{"compound": "LiBe2SiGe", "space_group": "P4/nmm", "system": "-0.5% biaxial strain in the (001) plane", "method": "DFT-PBE", "average volume per atom [A^3/atom]": 14.2}
{"compound": "rhombohedral SnGe7Si2", "space_group": "R3m", "system": "-2% biaxial strain in the (0001) plane", "method": "PET-MAD-S 1.6 (machine-learned potential)", "average volume per atom [A^3/atom]": 22.8}